Calculated properties

Within RPBE//r²SCAN+rVV10, the reaction Si* + F* + SiBr4(g) → SiBr* + SiFBr3(g) at a top Si atom (originally bonded to 3 N and 1 F) on β-Si3N4(0001) with 6.0 F and 6.0 NH per nm² (1.50 nm² cell) (remark: not checked against measurements) is found to have a ΔE_rxn for the ligand-uptake step of 0.34 eV.